Simulation summary

With MS-B86bl, we obtain for Ti3InN in Pm-3m a calculated band gap of 0.00 eV.
With r2SCAN, we obtain for ordered ZnS₀.₄Se₀.₂Te₀.₄ in R3m a calculated band gap of 0.85 eV.